Simulation summary

Formula, System, Theory, Remark, "net GPC (Ru, 100 °C) [atoms/nm²]"
"thermal ALD of Ru on Ru(10-15) cycling Ru(cymene)(chd) (step 1), O3 (step 2) and H2 (step 3)", "doses: 10 Pa for 2 s then 100 Pa for 10 s then 100 Pa for 10 s, with 5 s purges, chd: 1,3-cyclohexadiene, cymene: p-cymene", a mean-field microkinetic model on rev-vdW-DF2 (worse than guessing on published processes), "this model missed its lab check; every site acts as a step edge in the model; the precursor already loosens a ligand as it lands; the model has no sink for the precursor's carbon, so any that stays limits growth; no growth of Ru; that may be false, as this functional puts deposition too far uphill", 0.00